First-principles data

At the transition-state theory on optB88-vdW//r²SCAN+rVV10 level, the reaction Mo(cht)(CO)3 → C10H7MoO3* + H* (by C-H scission; Mo(cht)(CO)3 = tricarbonyl(cycloheptatriene)molybdenum) on bare (110) face of tungsten (cell footprint 1.13 nm², gas pressure set to 10 Pa) (remark: r2SCAN+rVV10 missed its lab check on sticking probabilities) shows a log10 of the reverse rate constant in s⁻¹ at 250 °C of 3.4 and a log10 of the reaction probability at 250 °C of 0.0. According to r²SCAN+rVV10 on rescaled rev-vdW-DF2 geometries, the (112) slab of tetragonal MoSi2 with one Ti atom substituted at the Mo site 5.0 Å below its Si-terminated surface (remark: the same calculation in rev-vdW-DF2 missed its lab check on pure metals) has a Ti_Mo defect formation energy with chemical potentials from solid Ti and solid Mo of 0.55 eV. According to r2SCAN, an O atom (bonded to 2 In and 1 Ga; 3.58 Å from the defect) at interstitial H (charge +1; as a hydroxyl; nearest metals In at 2.6 Å, In at 2.7 Å, In at 2.8 Å, In at 2.9 Å and In at 3.0 Å) in non-crystalline In-Ga oxide of metal composition In:Ga = 3:1 (remark: such values missed their lab check; a learned potential made the glass; includes a lasting rearrangement of the glass) has a ¹⁷O quadrupole coupling C_Q (eQV_zz/h) of 4.70 MHz and an electric field gradient asymmetry parameter of 0.68. At the a collision-limit estimate on ωB97M-V//PBE0-D3(BJ) level, the gas-phase reaction [Y(NHMe)3]2 → 2 Y(NHMe)3 (remark: not checked against measurements) shows a log10(k∞,max/s⁻¹) at 200 °C of -8.3, a log10(k∞,max/s⁻¹) at 300 °C of -3.5 and a log10(k∞,max/s⁻¹) at 400 °C of 0.0.